Simulation summary

r²SCAN predicts that Ba2OsBiO6 [R-3, No. 148] (uniaxial [1-100] strain of +1.5%, laterally clamped) (remark: not the ground state) has a highest spin magnetic moment among all atomic sites of 1.635 Bohr magnetons, an E_strained − E_unstrained of 2.076 meV/atom and a uniaxial normal stress (compression negative) of 2.943 GPa.